DFT results

* In3Ga2Al2P7 in I-4m2, No. 119: DFT (PBEsol) formation energy per atom -0.35 eV per atom
* Ge2BiGaTe5 in Cm, No. 8: rev-vdW-DF2 formation energy per atom -0.11 eV per atom